Q: What does DD-r2SCAN give for a Mg-for-Si substitution adjacent to a N monovacancy in beta-silicon nitride (nitrogen site having 3 silicon neighbours, mean distance 1.73 Å, excess of spin-up over spin-down worth 0 μB at charge -1 and 1 μB at charge -2) (remark: such barriers missed their lab check, and real ones can be far lower)?
A: The Marcus barrier for conduction-band electron capture by the -1 charge state is 0.29 eV.

Task: estimate the r2SCAN result for interstitial Ir in monoclinic HfO2 (space group P21/c) (net spin 0 μB at charge +1 and 1 μB at charge 0) (remark: one charge is never the lowest (negative U); the host also self-traps holes; from an extrapolated curve; such barriers missed their lab check, and real ones can be far lower).
Answer: Marcus activation energy for hole capture by the defect in charge state 0 0.88 eV

Q: What does DD-r2SCAN give for an Y-for-Si substitution in low quartz (silicon dioxide) (overall spin moment 1 μB when the defect charge is 0, 0 μB when it is -1) (remark: it has rearranged away from the named sites; one vibration describes it poorly; such barriers missed their lab check, and real ones can be far lower)?
A: The Marcus barrier for conduction-band electron capture by the 0 charge state is 2.39 eV and the Marcus activation energy for hole capture by the defect in charge state -1 is 0.12 eV.

Task: estimate the HSE06 result for a B-for-Ga substitution in wurtzite gallium(III) nitride (overall spin moment 1 μB when the defect charge is +1, 0 μB when it is 0) (remark: from an extrapolated curve; such barriers missed their lab check, and real ones can be far lower).
Answer: Marcus barrier for conduction-band electron capture by the +1 charge state 0.59 eV, classical barrier for hole capture at charge state 0 (configuration-coordinate diagram) 0.48 eV and Marcus activation energy for hole capture by the defect in charge state 0 0.31 eV

Task: estimate the DD-r2SCAN result for a Cr-for-Ga substitution in beta-gallia (Ga site, CN = 6 (O), d_avg = 2.00 Å, M = 1 μB (q = +2), 2 μB (q = +1), metastable at q = +2) (remark: may be a broken-symmetry spin state; the carrier changes its orbital on the way; the host also self-traps holes; such barriers missed their lab check, and real ones can be far lower).
Answer: Marcus activation energy for hole capture by the defect in charge state +1 0.06 eV

Q: What does HSE06 give for a Co-for-Si substitution in zinc-blende SiGe (space group F-43m, #216) (ordered compound, not a random alloy, M_tot(q = -1) = 2 μB, M_tot(q = -2) = 3 μB) (remark: other motions may carry the capture; such barriers missed their lab check, and real ones can be far lower)?
A: The Marcus activation energy for hole capture by the defect in charge state -2 is 0.75 eV.

Q: What does HSE06 give for a silicon divacancy in 4H-silicon carbide (kk configuration on Si sites, total magnetic moment 2 μ_B for q = 0 and 3 μ_B for q = -1) (remark: the same atoms are lower as another defect; the spin is unsure; may be a broken-symmetry spin state; other motions may carry the capture; such barriers missed their lab check, and real ones can be far lower)?
A: The Marcus barrier for conduction-band electron capture by the 0 charge state is 0.73 eV.

Task: estimate the HISS result for interstitial Nb in diamond cubic Si (space group Fd-3m) (net spin 2 μB at charge +1 and 1 μB at charge 0) (remark: such barriers missed their lab check, and real ones can be far lower).
Answer: Marcus barrier for conduction-band electron capture by the +1 charge state 0.64 eV and Marcus activation energy for hole capture by the defect in charge state 0 1.59 eV